Calculated properties

Task: estimate the DFT (r2SCAN) result for orthorhombic Ru2CoPtAl4 in Cmmm, #65.
Answer: E_f -0.82 eV/atom